{"compound": "Cu3Sm2O6", "space_group": "C2/m", "method": "r2SCAN+U", "shear modulus of elasticity [GPa]": 63, "tensile modulus [GPa]": 167}
{"compound": "Cu7O12As2", "space_group": "P-1", "method": "DFT (r2SCAN)", "K_0 [GPa]": 125}
{"compound": "MgCd3Te4", "space_group": "P-43m", "method": "G₀W₀@r2SCAN", "calculated E_g,dir − E_g (G0W0, no excitonic effects) [eV]": 0.00}
{"compound": "MoSc4N4", "space_group": "P4/nmm", "method": "DFT (r2SCAN)", "remark": "the magnetic order is undecided", "net magnetic moment μ [μ_B/atom]": 0.00}
{"compound": "AgPd9Ni2Te2", "space_group": "P4/mmm", "method": "DFT (r2SCAN)", "remark": "the magnetic order is undecided", "largest local moment [Bohr magnetons]": 1.29, "net magnetization [T]": 0.11, "absolute value of the spin polarization at E_F [%]": 8}
{"compound": "CoFe3B3", "space_group": "Cmcm", "method": "DFT (r2SCAN)", "remark": "the magnetic order is undecided", "net magnetic moment μ [μ_B/atom]": 1.20}
{"compound": "Ni2WO5", "space_group": "P-1", "method": "r2SCAN+U", "calculated min. direct gap [eV]": 1.21}
{"compound": "Cu5TeS4", "space_group": "P-3m1", "method": "PET-MAD, harmonic, on a structure that the potential relaxed and DFT didn't", "MLIP-predicted lowest ω_opt(Γ) (< 0 if imaginary) [cm⁻¹]": 17, "ω_max(Γ) (MLIP, no LO-TO splitting) [cm⁻¹]": 445, "phonon ω_min over cell-doubling q (ML potential, < 0 if imaginary) [cm⁻¹]": 9, "largest imaginary phonon frequency from a machine-learning potential (given as negative, 0 if none) [cm⁻¹]": 0, "highest phonon wavenumber calculated with a machine-learning force field [cm⁻¹]": 445, "average phonon frequency from a machine-learning interatomic potential [cm⁻¹]": 184}
{"compound": "CaC2", "space_group": "C2/m", "method": "DFT (r2SCAN)", "net magnetic moment μ [μ_B/atom]": 0.00}
{"compound": "Cr4Mg2ScLiSi4", "space_group": "Pm", "method": "r2SCAN+DMFT at 600 K with a fixed double counting, paramagnetic", "calculated paramagnetic-phase band gap from dynamical mean-field theory [eV]": 0.0, "largest equal-time local moment along one axis in DMFT [Bohr magnetons]": 3.39}
{"compound": "Zn3Hg2O5", "space_group": "P21", "method": "r2SCAN+rVV10", "net magnetic moment μ [μ_B/atom]": 0.00}
{"compound": "α-NiS", "experimental value": "Curie-Weiss temperature -3000 K (β, NiAs type, powder, approximate, fit 300-750 K, magnetic susceptibility)", "method": "r2SCAN linear response", "energy width of the spin-wave dispersion from a linear-response (LR) calculation [meV]": 330, "Weiss temperature from linear-response exchange parameters [K]": -508, "magnon velocity from linear response [km/s]": 109.3, "mean-field Néel temperature T_N from linear-response theory [K]": 786}
{"compound": "Mn4GeSi3", "space_group": "R3", "method": "DFT (r2SCAN)", "volume [Å³/atom]": 12.2}
{"compound": "BePd2Mn2", "space_group": "Immm", "method": "DFT (r2SCAN)", "volume [Å³/atom]": 13.7}
{"compound": "Th2Fe2In", "space_group": "Cmmm", "system": "transition: Néel", "method": "r2SCAN linear response", "mean-field Néel temperature T_N from linear-response theory [K]": 1444}
{"compound": "AuMn", "space_group": "P4/mmm", "experimental value": "ordered moment 4.2 μB (body-centred tetragonal, c/a < 1, for Mn)", "method": "DFT (r2SCAN)", "largest local moment [Bohr magnetons]": 4.20, "net magnetization [T]": 0.00, "absolute value of the spin polarization at E_F [%]": 0.00, "min(E_non-FM) − E_FM [meV per magnetic atom]": -115}
{"compound": "Sc7N", "space_group": "P21", "method": "DFT (r2SCAN)", "formation energy [eV atom⁻¹]": -0.50}
{"compound": "Ta2RuO7", "space_group": "C2/c", "method": "r2SCAN+rVV10", "largest local moment [Bohr magnetons]": 1.01, "net magnetization [T]": 0.00, "min(E_non-FM) − E_FM [meV per magnetic atom]": -164}
{"compound": "SnBiTlO6", "space_group": "P312", "method": "DFT (r2SCAN)", "K_0 [GPa]": 134}
{"compound": "MnScTiO5", "space_group": "Cmc21", "method": "r2SCAN+U", "net magnetic moment μ [μ_B/atom]": 0.00}
{"compound": "WIn2N2", "space_group": "P63/mmc", "method": "DFT (r2SCAN)", "net magnetic moment μ [μ_B/atom]": 0.00}
{"compound": "BiAgFr2Br6", "space_group": "Fm-3m", "system": "(111) face", "method": "DFT (r2SCAN)", "surface energy per unit area [J/m²]": 0.14}
{"compound": "V2InSn3", "space_group": "Cmmm", "method": "DFT (r2SCAN)", "largest local moment [Bohr magnetons]": 2.11, "net magnetization [T]": 0.00, "absolute value of the spin polarization at E_F [%]": 0.00, "min(E_non-FM) − E_FM [meV per magnetic atom]": -247.4}
{"compound": "WSc2N4", "space_group": "P-3m1", "method": "DFT (r2SCAN)", "net magnetic moment μ [μ_B/atom]": 0.00}